- half-Heusler LiCdAs [F4̄3m, #216]: r²SCAN maximum TSM electromechanical coupling k² 0.0 %, maximum effective transverse piezoelectric coefficient e31,f 0.01 C/m2, energy-harvesting figure of merit FOM_max 0 GPa